DFT results

Q: What does r²SCAN give for Ta12Ag2Ir13 (space group Fmm2) (middle pair) (remark: doubtful: the cells may differ in a second way, such as a distortion that only some of them made, so their differences needn't come from the stated change)?
A: The defect pairing energy (negative when pairing is favourable) is -0.046 eV.

Q: What does r2SCAN+rVV10+SOC give for Li replacing Ag in Sn2AgLa5 (space group I4/mmm) (1 in 4)?
A: The substitution energy is -0.1 eV.

Q: What does r2SCAN+SOC give for ZnRu2V(110) surface (space group Fm-3m) (4.2 Å film) (remark: doubtful: it includes the strain energy of another functional's geometry)?
A: The surface energy γ is 2.4 J m-2.

Task: estimate the GGA-PBEsol result for Pt2Th(100) surface (space group I4/mmm) (8.3 Å film).
Answer: electronic density of states near the Fermi level (within about 0.2 eV) 0.576 states/eV per atom

Q: What does PBEsol+DMFT give for In5TiSc4 (space group P4/mmm)?
A: The maximum long-time d-shell magnetic moment in the paramagnetic phase is 0.484 μB, the instantaneous d-shell moment (maximum over sites) is 1.713 μB and the quasiparticle mass renormalisation is 1.087.

Q: What does SevenNet-0 (machine-learned potential) give for Zn2Pt3Ti2 (space group R-3m)?
A: The volume per atom is 16 Å3/atom.

Q: What does GGA-PBEsol give for a (010) film of Nb3Ru (about 9 Å thick ({110} on the underlying cubic axes), with Mo for the outermost Nb)?
A: The theoretical VBM–CBM gap is 0.0 eV.

Task: estimate the GGA-PBEsol result for Al4Cs4AsTe7 (space group P1) (middle pair).
Answer: M_tot per cell 2 μB, maximum atom-resolved spin moment 0.352 μB and defect pairing energy (negative when pairing is favourable) 0.031 eV

Task: estimate the r²SCAN result for a neutral O interstitial in Au2Nb5 (space group I4/mmm) (35-atom cell).
Answer: electronic density of states near the Fermi level (within about 0.4 eV) 0.785 states/eV per atom

Task: estimate the optB88-vdW result for SnRbTe2S (space group P-1) (remark: doubtful).
Answer: hole effective mass (harmonic mean over directions) 0.496 m_e

Q: What does GGA-PBEsol give for ZnBeTeS (space group Cm)?
A: The transverse sound velocity v_t of the polycrystalline aggregate is 2.746 km/s and the Θ_D (elastic) is 332.2 K.

Task: estimate the r²SCAN result for the (001) surface of KNO2 (space group P21/c) (10.1 Å film).
Answer: electron affinity (EA) 2.5 eV